Calculated properties

formula	symmetry	method	remark	result
Na<sub>2</sub>Pd<sub>3</sub>O<sub>7</sub>	P-1	hybrid DFT (HSE06)	-	calculated E<sub>g</sub> 2.74 eV
ErPtAl	Pnma	DFT (r2SCAN)	-	ratio of absorption cross-section to particle volume for a small sphere suspended in water at wavelengths of 400 to 700 nm 19 μm²/μm³; ratio of absorption cross-section to particle volume for a small sphere suspended in water at wavelengths of 700 to 1350 nm 5.1 μm²/μm³
La<sub>4</sub>Pt<sub>2</sub>Au<sub>3</sub>	P-3m1	DFT (r2SCAN)	-	ratio of absorption cross-section to particle volume for a small sphere suspended in water at wavelengths of 400 to 700 nm 23 μm²/μm³; ratio of absorption cross-section to particle volume for a small sphere suspended in water at wavelengths of 700 to 1350 nm 5.3 μm²/μm³
SrBiInCl<sub>6</sub>	P-31c	r2SCAN+rVV10	-	n(Bi 6s) per atom summed over filled states 2.0; normalized first moment of the occupied Bi 6s projected density of states about the VBM -9.85 eV; n(Bi 6p) per atom summed over filled states 1.8; n(In 5s) per atom summed over filled states 1.9; normalized first moment of the occupied In 5s projected density of states about the VBM -1.84 eV; n(In 5p) per atom summed over filled states 0.7
Ba<sub>4</sub>LaBi<sub>3</sub>O<sub>12</sub>	Im-3m	hybrid DFT (HSE06)	-	calculated band-gap energy (incl. SOC) 0.00 eV
LiBiZnO<sub>4</sub>	Imma	r2SCAN shifted to the HSE06 gap	-	static refractive index n(0) 2.01; electronic dielectric constant 4.05; refractive index at 589 nm 2.09; birefringence in the long-wavelength limit 0.152; 589 nm birefringence 0.161; direct absorption edge (α = 1 μm⁻¹) 3.17 eV
Ba<sub>3</sub>U<sub>2</sub>PuO<sub>9</sub>	Cm	r2SCAN+U	-	atomic volume 17.4 Å³/atom
FeRhPt<sub>2</sub>	P4/mmm	DFT (r2SCAN)	-	intraband plasma frequency 6.68 eV; rms Fermi velocity ⟨v_F²⟩^(1/2) 6.11 ×10⁵ m/s; λ × ρ<sub>0</sub> 7.68 ×10⁻¹⁶ Ω m²; ħω_p,min 5.09 eV; maximum plasma energy ħω_p 7.35 eV; resistivity × MFP along the best axis 6.21 ×10⁻¹⁶ Ω m²
BaPuV2O8	C2/m	r2SCAN+U	-	net spin moment 0.33 μ_B/atom
G-phase Zr<sub>6</sub>Ni<sub>16</sub>Si<sub>7</sub>	-	DFT (r2SCAN)	metallic, and in good metals electrons carry most of the heat	κ<sub>e</sub> (Wiedemann–Franz, 300 K) 10 W/m-K; ratio of bulk modulus to shear modulus 1.88; longitudinal wave velocity 6.81 km/s; transverse sound velocity 3.80 km/s; mean sound velocity v<sub>m</sub> 4.23 km/s; Debye characteristic temperature 539 K; κ<sub>L</sub>,min 1.5 W/m-K
CaY2Ni9	R-3m	DFT (r2SCAN)	-	average volume of calcium atoms by Bader partitioning 12.2 Å^3; average volume of yttrium atoms by Bader partitioning 14.4 Å^3; average volume of nickel atoms by Bader partitioning 14.3 Å^3
SrBiMn<sub>2</sub>O<sub>6</sub>	I4mm	r2SCAN+U	-	unscreened Drude plasma frequency ħω_p 3.39 eV; smallest eigenvalue of the unscreened plasma frequency tensor 3.30 eV; lowest plasmon energy 11.02 eV; solar absorptivity of the opaque material 70 %; VLT (10 nm film) 79 %; hyperbolic spectral bandwidth Δ(ħω) 0.00 eV
KHo(SO<sub>4</sub>)<sub>2</sub>·H<sub>2</sub>O	P2<sub>1</sub>/c	r2SCAN shifted to the HSE06 gap	4f levels left out	direct absorption edge (α = 1 μm⁻¹) 7.91 eV; calculated absorption onset relative to the band gap 0.28 eV; direct absorption edge (α = 10 μm⁻¹) 8.69 eV; optical absorption coefficient for vertical transitions at a wavelength of 589 nm 0.00 per μm; photovoltaic efficiency limit of a 0.5 μm film from direct optical transitions 0.0 %
LuCu<sub>3</sub>Fe<sub>4</sub>O<sub>12</sub>	Im-3	hybrid DFT (HSE06)	-	largest magnitude of the magnetisation integrated over one Fe-centred atomic sphere 3.97 μ_B
Dion–Jacobson RbPrNb<sub>2</sub>O<sub>7</sub>	Imma	DFT (r2SCAN)	4f levels left out	calculated E<sub>g</sub> 2.43 eV
CsBa<sub>2</sub>BiO<sub>5</sub>	Immm	DFT (r2SCAN)	-	electron effective mass m* 0.83 m_0
Ni<sub>5</sub>PdZn<sub>6</sub>	Cmmm	DFT (r2SCAN)	-	formation enthalpy -0.29 eV per atom
EuRu<sub>2</sub>Ge<sub>2</sub>	I4/mmm	DFT (r2SCAN)	-	Fermi-level DOS projected onto Eu 5d orbitals (per eV per Eu atom) 0.36; Fermi-level DOS projected onto Eu 4f orbitals (per eV per Eu atom) 1.45; Fermi-level DOS projected onto Ru 4d orbitals (per eV per Ru atom) 0.66; Fermi-level DOS projected onto Ge 4s orbitals (per eV per Ge atom) 0.029; Fermi-level DOS projected onto Ge 4p orbitals (per eV per Ge atom) 0.18
K4PdAs2S8	P-1	r2SCAN+rVV10	-	distance to the convex hull 0.0 meV atom⁻¹; cohesive energy 3.44 eV per atom; ρ<sub>calc</sub> 2.82 g/cm3
Er<sub>3</sub>CuSnS<sub>7</sub>	P6<sub>3</sub>	DFT (r2SCAN)	-	shortest Cu–S bond length 2.21 angstrom; shortest Sn–S bond length 2.38 angstrom; shortest Er–S bond length 2.70 angstrom
C<sub>18</sub>H<sub>16</sub>FNO	P2<sub>1</sub>	r2SCAN+rVV10	-	principal EFG component V<sub>zz</sub> at the O site -23.2 ×10²¹ V/m²; EFG asymmetry (O) 0.84; modulus of the oxygen nuclear quadrupole coupling e²Qq/h 14.4 MHz; highest ν<sub>NQR</sub>(O) 3.90 MHz; principal EFG component V<sub>zz</sub> at the N site -13.5 ×10²¹ V/m²; EFG asymmetry (N) 0.70
La6AgSe5	C2/m	r2SCAN+rVV10	-	average Bader charge of Ag -1.61 e; average Bader charge of La 1.53 e; average Bader charge of Se -1.51 e
AgCdRhF<sub>6</sub>	P4<sub>2</sub>nm	DFT (r2SCAN)	-	ab-plane hole mass 13 m_0; m<sub>h</sub>* along c 7.2 m_0
Ti2Cu4Zn3	P-3m1	DFT (r2SCAN)	-	ε<sub>2</sub>^inter(0.5 eV) 54; ε<sub>2</sub>^inter(0.75 eV) 39; ε<sub>2</sub>^inter(1 eV) 40; ε<sub>2</sub>^inter(1.25 eV) 30; ε<sub>2</sub>^inter(1.5 eV) 21; ε<sub>2</sub>^inter(2 eV) 14
CoMnN<sub>2</sub>	I-42d	DFT (r2SCAN)	-	shortest Mn–N bond length 1.85 angstrom; shortest Co–N bond length 1.92 angstrom
CoAuSe<sub>2</sub>	P6<sub>3</sub>/mmc	DFT (r2SCAN)	-	interband absorption edge 1.00 eV; solar absorptivity of the opaque material 58 %; VLT (10 nm film) 29 %; hyperbolic spectral bandwidth Δ(ħω) 0.00 eV; average interband dielectric loss factor ε″ over the 800–2500 nm band 3.2
SrMgSn	P-62m	hybrid DFT (HSE06)	-	calculated E<sub>g</sub> 0.00 eV
NaCu2RuCl8	P-1	hybrid DFT (HSE06)	-	calculated minimum vertical gap between the valence and conduction bands 0.79 eV
NiPTe	Pmn21	DFT (r2SCAN)	-	average interband dielectric loss factor ε″ over the 800–2500 nm band 26
ordered Sr<sub>2</sub>Mg<sub>0.5</sub>Zn<sub>0.5</sub>	P4/mmm	DFT (r2SCAN)	-	modulus of the zinc nuclear quadrupole coupling e²Qq/h 1.31 MHz; highest ν<sub>NQR</sub>(Zn) 0.393 MHz
IrPdZn<sub>4</sub>	C2/m	DFT (r2SCAN)	-	color coordinate L* 79; color coordinate a* 2; CIELAB b* 8; chroma in the CIE L*a*b* colour space 8
Hf(SO<sub>4</sub>)<sub>2</sub>	Pnma	DFT (r2SCAN)	-	energy separation between the two highest valence bands 0.00 eV